Calculated properties

Mg2NiO4 [Imma] (temperature: 600, bands: hse06, doping: 21) was studied in Boltzmann transport at a constant relaxation time (r2SCAN's bands fitted to HSE06's, with spin-orbit coupling), where its Seebeck coefficient at 600 K and an electron concentration of 10²¹ cm⁻³ in the constant relaxation time approximation equals -144 uV/K, its electron transport effective mass at 600 K and a carrier density of 10²¹ cm⁻³ equals 1.31 m₀, its Fermi surface complexity factor at an electron concentration of 10²¹ cm⁻³ and 600 K equals 3.3, its (S²σ)_max for electron doping (CRTA, τ = 10 fs, T = 600 K) equals 44.5 μW/(cm K²), its maximum n-type power factor along the best axis at 600 K (τ = 10 fs) equals 68.7 μW/(cm K²) and its thermoelectric power factor (PF) anisotropy ratio, best/worst axis, with electron doping optimized for the best axis (T = 600 K) equals 6.0.

tetragonal Ag₇Ge₃Pd₂Ru₄Zn₂ [P4/mmm] was studied in PBEsol, where its shear elastic modulus equals 59 GPa and its E equals 157 GPa.

Within r2SCAN, orthorhombic CMoNTa [Pmm2] is found to have a ρ of 11.88 g cm⁻³, an energy relative to the most stable decomposition products of 23 meV per atom, an atomization energy per atom of 7.23 eV/atom and a DOS(EF) of 0.08 per eV per atom.

Within r2SCAN, a (011)-oriented surface of Aurivillius-phase Bi₂O₉SrTa₂ [Cmc2₁] is found to have a surface energy of 1.09 J/m2.

Within r2SCAN, Li4Cu3Ge2C6 [P3] is found to have a ρ of 3.74 g cm⁻³, an atomization energy per atom of 4.83 eV/atom and a DOS(EF) of 0.16 per eV per atom.

monoclinic AuCuO₂ [P2₁/c] (temperature: 300, mass of: Au, mass: 63.5) was studied in Boltzmann equation in r2SCAN+U, with Au's mass set to 63.5, where its average lattice thermal conductivity at 300 K (BTE, r2SCAN+U) with the atomic mass of one element changed equals 12.07 W/(m·K), its phonon thermal conductivity κph in the best heat-conducting direction at 300 K with the mass of one atomic species altered (Boltzmann transport, r2SCAN with a Hubbard U correction) equals 15.55 W/(m·K), its lowest directional κL at 300 K (r2SCAN+U, phonon BTE, one element's mass altered) equals 9.74 W/(m·K), its max/min anisotropy of κ_lat at 300 K from the r2SCAN+U phonon BTE with mass substitution on one element equals 1.60, its average isotopically pure lattice thermal conductivity at 300 K (BTE, r2SCAN+U, atomic mass of one element modified) equals 12.24 W/(m·K) and its r2SCAN+U BTE mode-averaged phonon linewidth normalized by frequency at 300 K with mass substitution on one element equals 1.04 %.

Within linear response in r2SCAN, rhombohedral C₃SiTi₄ [R3̄m] is found to have a λ of 0.21.

LaWB4 [Cmmm] was studied in r2SCAN, where its mean atomic volume equals 11.6 Å³ per atom.

Within r2SCAN, L12 AuCu₃ [Pm3̄m] is found to have an RMS Fermi velocity vF,rms of 10.31 10⁵ m/s, a plasma frequency along the a axis of 7.58 eV, an ωp (E ∥ b) of 7.58 eV and a c-axis plasma frequency of 7.58 eV.

tetragonal AlCd₂CuTe₄ [I4̄2m] was studied in r2SCAN, where its mean atomic volume equals 31.1 Å³ per atom.

tetragonal Ag₂CdSnTe₄ [I4̄2m] (temperature: 300) was studied in Boltzmann equation in PET-MAD, on a structure that the potential relaxed and DFT didn't, where its MLIP-BTE fraction of phonon thermal conductivity arising from intermode tunneling at 300 K equals 7.67 %, its relative contribution of four-phonon processes to the scattering of heat-carrying modes at 300 K, from the Boltzmann transport equation with a machine-learned potential equals 32.5 %, its phonon mean-free-path at a normalised accumulated thermal conductivity of 0.5 at 300 K (Peierls–Boltzmann equation, ML interatomic potential) equals 53.1 nm, its lattice thermal conductivity along the a axis at 300 K from the Boltzmann transport equation with a machine learning interatomic potential equals 1.21 W/(m·K), its MLIP-based phonon thermal conductivity in the b direction at 300 K from Boltzmann transport theory equals 1.21 W/(m·K) and its lattice contribution to the c-axis thermal conductivity at 300 K from Boltzmann transport theory with a machine learning potential (MLP) equals 1.08 W/(m·K).

monoclinic Ag₂Cu₂La₄Te₉Tl₂ [C2/m] (temperature: 300) was studied in Boltzmann equation in PET-MAD, on a structure that the potential relaxed and DFT didn't, where its MLIP-BTE fraction of phonon thermal conductivity arising from intermode tunneling at 300 K equals 45.61 %, its relative contribution of four-phonon processes to the scattering of heat-carrying modes at 300 K, from the Boltzmann transport equation with a machine-learned potential equals 18.5 %, its phonon mean-free-path at a normalised accumulated thermal conductivity of 0.5 at 300 K (Peierls–Boltzmann equation, ML interatomic potential) equals 2.0 nm, its lattice thermal conductivity along the a axis at 300 K from the Boltzmann transport equation with a machine learning interatomic potential equals 0.22 W/(m·K), its MLIP-based phonon thermal conductivity in the b direction at 300 K from Boltzmann transport theory equals 0.41 W/(m·K) and its lattice contribution to the c-axis thermal conductivity at 300 K from Boltzmann transport theory with a machine learning potential (MLP) equals 0.29 W/(m·K).

Within r2SCAN, tetragonal LuPt₂Sb₂Sc [P4̄m2] is found to have a shear elastic modulus of 58 GPa and an E of 151 GPa.

rhombohedral Cl₃InTa [R3] was studied in r2SCAN, where its magnetic moment equals 0.00 Bohr magnetons per atom.

monoclinic In₃MgP₅Sn [Cm] was studied in HSE06, where its calculated minimum direct energy gap equals 1.24 eV.

tetragonal Ag₂BiGaO₁₂Te₂Zn₂ [I4₁/acd] was studied in HSE06, where its calculated minimum direct energy gap equals 2.66 eV.